| Formula | Space group | Theory | Remark | Energy of mixing from BaAgCuAs2 and BaLiCuAs2 in the P4/nmm structure [meV/atom] |
|---|---|---|---|---|
| Ba4Li3AgCu4As8 | I-42m | r2SCAN+SOC | doubtful: it includes the strain energy of another functional's geometry | -6.337 |
| Ba₂LiAgCu₂As₄ | No. 115 | r2SCAN+SOC | doubtful: it includes the strain energy of another functional's geometry | -12.78 |